1. In7P5As2 (space group Cm): PBEsol unit cell dimension a 7.268 angstrom, lattice parameter b 29.41 angstrom, unit-cell parameter c 4.202 angstrom
2. Ga2AlAs3 (space group P3m1), (11-20) surface, 8.1 Å film: HSE06 calculated E_g 1.76 eV